Calculated properties

[r2SCAN+rVV10] Si0.5Ge0.5(100), with OH on each dimer's Si and H on its Ge, on alternate sides of the row (remark: one random arrangement of the alloy; a thin slab's edges, which may be those of its other face): E_VBM vs. vacuum level = -4.68 eV